Simulation summary

Within r2SCAN meta-GGA, SrIn₆Sn₂ (P4/mmm) is found to have an interband ε2 (3 eV) of 10 and an interband ε2 (5 eV) of 2.2.
YPd₃Au₄ (Immm) was studied in r2SCAN meta-GGA, where its interband ε2 (0.5 eV) equals 96, its interband ε2 (0.75 eV) equals 43, its interband ε2 (1 eV) equals 30, its interband ε2 (1.25 eV) equals 22, its interband ε2 (1.5 eV) equals 17 and its interband ε2 (2 eV) equals 18.
Within r2SCAN meta-GGA, Y₃Cu₂Ga₉ (Immm) is found to have an interband ε2 (0.5 eV) of 71, an interband ε2 (0.75 eV) of 41, an interband ε2 (1 eV) of 33, an interband ε2 (1.25 eV) of 34, an interband ε2 (1.5 eV) of 28 and an interband ε2 (2 eV) of 29.
Hf₄Ni₂Ga₅ (P2/m) was studied in r2SCAN meta-GGA, where its interband ε2 (3 eV) equals 18 and its interband ε2 (5 eV) equals 10.